Compound  Symmetry  Theory  Density of states within about 0.4 eV of the Fermi level [states/eV per atom]
Al2In2N3P  Pmm2  DFT-PBEsol  0.077